{"formula": "PbBi2S4", "sg": "Cmcm", "xc": "PET-MAD-S 1.6 (machine-learned potential)", "Hill shear modulus [GPa]": 18.23, "E_VRH [GPa]": 48.34, "Hill-averaged Poisson ratio": 0.326, "longitudinal sound speed in the polycrystalline material [km s⁻¹]": 3.233, "aggregate shear-wave velocity V_S [km s⁻¹]": 1.643, "Debye temperature from elastic wave velocities [K]": 184.0}
{"formula": "Ag3AsS4", "sg": "Pmn21", "xc": "r2SCAN", "reciprocal of the direction-averaged inverse hole effective mass [m0]": 0.632}